Computed values

r2SCAN+rVV10 predicts that amorphous silicon barium aluminum oxynitride (Ba/(Si+Ba+Al) = 0.25, Al/(Si+Ba+Al) = 0.14, N/(N+O) = 0.36) (remark: a learned potential made the glass) has a density of 3.605 g/cm³, a Young's modulus of 86.3 GPa, a mean coordination of the cations of 4.91, a mean bond length of 2.162 Å and a formation energy of -2.39 eV/atom.
r2SCAN+rVV10 predicts that amorphous antimony-selenium (13 at.% Sb and 87 at.% Se) (remark: a learned potential made the glass) has a density of 4.570 g/cm³, a Young's modulus of 14.1 GPa, a mean bond length of 2.466 Å and a formation energy of 0.0141 eV/atom.
r2SCAN+rVV10 gives a-Si$_{26.8}$Al$_{8.9}$Ca$_{4.9}$O$_{34.4}$N$_{24.9}$ (remark: a learned potential made the glass) a density of 2.852 g/cm³, a Young's modulus of 138 GPa, a mean coordination of the cations of 4.34, a mean bond length of 1.858 Å and a formation energy of -2.22 eV/atom.
r2SCAN gives iron-chromium-boron amorphous alloy (65 at.% Fe, 9 at.% Cr and 26 at.% B) (remark: a learned potential made the glass) a density of 7.123 g/cm³, a mean coordination of 12.1, a mean bond length of 2.445 Å and a formation energy of 0.0383 eV/atom.
r2SCAN+rVV10 gives amorphous antimony-tellurium-selenium (44 at.% Sb, 17 at.% Te and 39 at.% Se) (remark: a learned potential made the glass) a density of 5.506 g/cm³, a Young's modulus of 21.2 GPa, a mean coordination of 2.66, a mean bond length of 2.748 Å and a formation energy of -0.115 eV/atom.
r2SCAN+rVV10 predicts that a-Sn$_{24.1}$Zn$_{11.1}$Zr$_{1.9}$O$_{63}$ (remark: a learned potential made the glass) has a density of 6.260 g/cm³, a Young's modulus of 119 GPa, a mean coordination of the cations of 5.41, a mean bond length of 2.050 Å and a formation energy of -1.81 eV/atom.
r2SCAN+rVV10 predicts that amorphous Sb33Ge30S37 (remark: a learned potential made the glass) has a density of 4.574 g/cm³, a Young's modulus of 31.7 GPa, a mean coordination of 2.97, a mean bond length of 2.533 Å and a formation energy of -0.0714 eV/atom.
r2SCAN+rVV10 predicts that a-Ta$_{20.7}$Hf$_{5.6}$Sr$_{3.4}$Lu$_{1.6}$O$_{68.7}$ (remark: a learned potential made the glass) has a density of 7.685 g/cm³, a Young's modulus of 87.0 GPa, a mean coordination of the cations of 6.03, a mean bond length of 2.100 Å and a formation energy of -3.23 eV/atom.
r2SCAN+rVV10 gives a-Hf$_{25.5}$Si$_7$Sr$_{6.2}$O$_{41.7}$N$_{19.6}$ (remark: a learned potential made the glass) a density of 7.761 g/cm³, a Young's modulus of 130 GPa, a mean coordination of the cations of 5.73, a mean bond length of 2.171 Å and a formation energy of -2.88 eV/atom.
r2SCAN+rVV10 gives a-In$_{24}$Ga$_{16}$O$_{60}$ (remark: a learned potential made the glass) a density of 6.334 g/cm³, a Young's modulus of 116 GPa, a mean coordination of the cations of 5.26, a mean bond length of 2.065 Å and a formation energy of -1.87 eV/atom.
a learned potential gives amorphous Si95La5 oxynitride with 20% N a density of 2.652 g/cm³, a number density of 72.44 atoms/nm³ and a mean coordination of the cations of 4.122.
r2SCAN+rVV10 predicts that a-Hf$_{27.2}$Lu$_{4.1}$Ti$_{2.7}$O$_{66}$ (remark: a learned potential made the glass) has a density of 9.244 g/cm³, a Young's modulus of 155 GPa, a mean coordination of the cations of 6.48, a mean bond length of 2.122 Å and a formation energy of -3.72 eV/atom.
r2SCAN+rVV10 gives a-Ga$_{18.4}$In$_{18.4}$Zn$_{4.1}$O$_{59.2}$ (remark: a learned potential made the glass) a density of 6.202 g/cm³, a Young's modulus of 117 GPa, a mean coordination of the cations of 5.11, a mean bond length of 2.042 Å and a formation energy of -1.88 eV/atom.
r2SCAN+rVV10 gives a-Ta$_{22.6}$La$_{5.8}$Si$_{2.1}$O$_{69.5}$ (remark: a learned potential made the glass) a density of 7.261 g/cm³, a Young's modulus of 91.4 GPa, a mean coordination of the cations of 5.98, a mean bond length of 2.087 Å and a formation energy of -3.18 eV/atom.
r2SCAN+rVV10 gives amorphous Hf58Si29Ti13 oxide (remark: a learned potential made the glass) a density of 6.526 g/cm³, a Young's modulus of 110 GPa, a mean coordination of the cations of 5.47, a mean bond length of 1.979 Å and a formation energy of -3.43 eV/atom.
r2SCAN+rVV10 gives a-Si$_{25.5}$Al$_{9.4}$O$_{65.1}$ (remark: a learned potential made the glass) a density of 2.392 g/cm³, a Young's modulus of 75.9 GPa, a mean coordination of the cations of 4.02, a mean bond length of 1.658 Å and a formation energy of -3.00 eV/atom.
r2SCAN+rVV10 gives a-Sn$_{14.8}$Ga$_{14.1}$In$_{8.1}$O$_{63}$ (remark: a learned potential made the glass) a density of 6.237 g/cm³, a Young's modulus of 119 GPa, a mean coordination of the cations of 5.34, a mean bond length of 2.031 Å and a formation energy of -1.84 eV/atom.
r2SCAN+rVV10 gives a-Si$_{33.5}$Sr$_{10}$O$_{15.2}$N$_{41.2}$ (remark: a learned potential made the glass) a density of 3.337 g/cm³, a Young's modulus of 135 GPa, a mean coordination of the cations of 4.66, a mean bond length of 2.059 Å and a formation energy of -1.67 eV/atom.
r2SCAN+rVV10 gives a-Y$_{18.8}$Hf$_{12}$Al$_{6.8}$O$_{62.4}$ (remark: a learned potential made the glass) a density of 6.319 g/cm³, a Young's modulus of 115 GPa, a mean coordination of the cations of 6.02, a mean bond length of 2.174 Å and a formation energy of -3.71 eV/atom.
r2SCAN+rVV10 gives a-Si$_{23}$Al$_{9.7}$Li$_{4.5}$O$_{62.8}$ (remark: a learned potential made the glass) a density of 2.421 g/cm³, a Young's modulus of 74.8 GPa, a mean coordination of the cations of 4.05, a mean bond length of 1.707 Å and a formation energy of -2.97 eV/atom.
r2SCAN+rVV10 gives a-Si$_{30.5}$La$_{3.4}$O$_{66.1}$ (remark: a learned potential made the glass) a density of 2.691 g/cm³, a Young's modulus of 64.9 GPa, a mean coordination of the cations of 4.17, a mean bond length of 1.735 Å and a formation energy of -3.04 eV/atom.
r2SCAN+rVV10 predicts that amorphous indium-arsenic-selenium (8 at.% In, 27 at.% As and 65 at.% Se) (remark: a learned potential made the glass) has a density of 4.615 g/cm³, a Young's modulus of 17.2 GPa, a mean coordination of 2.59, a mean bond length of 2.492 Å and a formation energy of -0.122 eV/atom.
r2SCAN+rVV10 gives a-Si$_{29.9}$P$_3$O$_{67.2}$ (remark: a learned potential made the glass) a density of 2.259 g/cm³, a Young's modulus of 66.2 GPa, a mean coordination of the cations of 4.01, a mean bond length of 1.614 Å and a formation energy of -2.89 eV/atom.
r2SCAN+rVV10 gives amorphous germanium-phosphorus-tellurium-selenium (23 at.% Ge, 11 at.% P, 54 at.% Te and 12 at.% Se) (remark: a learned potential made the glass) a density of 5.021 g/cm³, a Young's modulus of 20.8 GPa, a mean coordination of 2.58, a mean bond length of 2.572 Å and a formation energy of 0.0440 eV/atom.
r2SCAN predicts that cobalt-molybdenum-boron amorphous alloy (71 at.% Co, 12 at.% Mo and 17 at.% B) (remark: a learned potential made the glass) has a density of 8.690 g/cm³, a mean coordination of 12.2, a mean bond length of 2.465 Å and a formation energy of 0.0928 eV/atom.
r2SCAN predicts that MoTa amorphous alloy (remark: a learned potential made the glass) has a density of 13.24 g/cm³, a mean coordination of 12.9, a mean bond length of 2.950 Å and a formation energy of 0.187 eV/atom.
r2SCAN+rVV10 gives a-Sn$_{19.8}$In$_{13.6}$Zn$_{3.3}$O$_{63.3}$ (remark: a learned potential made the glass) a density of 6.621 g/cm³, a Young's modulus of 115 GPa, a mean coordination of the cations of 5.64, a mean bond length of 2.098 Å and a formation energy of -1.75 eV/atom.
a learned potential predicts that a-Si$_{24.4}$Ta$_{11}$O$_{41.4}$N$_{23.3}$ has a density of 4.385 g/cm³, a number density of 72.21 atoms/nm³ and a mean coordination of the cations of 4.333.
r2SCAN+rVV10 gives amorphous Al46K25Si16Sr13 oxide (remark: a learned potential made the glass) a density of 2.823 g/cm³, a Young's modulus of 66.2 GPa, a mean coordination of the cations of 5.06, a mean bond length of 2.259 Å and a formation energy of -3.02 eV/atom.
r2SCAN predicts that iron-zirconium-yttrium-silicon amorphous alloy (59 at.% Fe, 19 at.% Zr, 8 at.% Y and 14 at.% Si) (remark: a learned potential made the glass) has a density of 6.598 g/cm³, a mean coordination of 12.2, a mean bond length of 2.786 Å and a formation energy of -0.108 eV/atom.
r2SCAN+rVV10 predicts that a-Si$_{21.1}$P$_7$Zn$_3$Y$_{2.3}$O$_{66.4}$ (remark: a learned potential made the glass) has a density of 2.647 g/cm³, a Young's modulus of 58.5 GPa, a mean coordination of the cations of 4.08, a mean bond length of 1.691 Å and a formation energy of -2.79 eV/atom.
r2SCAN+rVV10 gives a-Si$_{28.6}$Sr$_{7.1}$O$_{64.3}$ (remark: a learned potential made the glass) a density of 2.764 g/cm³, a Young's modulus of 58.3 GPa, a mean coordination of the cations of 4.49, a mean bond length of 1.906 Å and a formation energy of -3.05 eV/atom.